{"formula": "clean TiN(100) surface", "case": "reaction [C2H5O]* + MoCl5 → Cl* + [C2H5O]MoCl4 at a full inhibitor layer of ethanol (bound by EtOH → C2H5O* + ½ H2; 6.7 per nm²), A = 1.78 nm², P = 10 Pa", "xc": "transition-state theory on r2SCAN+rVV10", "remark": "not checked against measurements; each molecule is taken to wait as the bound ion; from a constrained structure, not a true saddle; with estimated vibrations", "log10 of the reaction probability at 400 °C": -7.7}